Calculations on an O atom (bonded to 1 In, 1 Ga and 1 Zn; to 2 In, 1 Ga and 1 Zn without the defect; 2.42 Å from the defect) at an O vacancy (charge 0; the missing O was bonded to 2 In and 1 Ga; nearest metals In at 1.5 Å, In at 1.6 Å, Ga at 2.9 Å, Ga at 3.1 Å and In at 3.4 Å) in amorphous In-Ga-Zn oxide (In:Ga:Zn = 3:1:2) with r2SCAN (remark: such values missed their lab check; a learned potential made the glass; it may ionize in a larger cell; includes a lasting rearrangement of the glass) yield a ¹⁷O quadrupolar coupling constant C_Q of 4.74 MHz and a ηQ of 0.13.

With r²SCAN+rVV10 with HSE06 band edges, we obtain for a Te-on-As substitution in zincblende InAs (remark: a further charge may be stable; this method missed its lab check) a max. stable charge state q of 1 e and a lowest charge state that is stable of 0.00 e.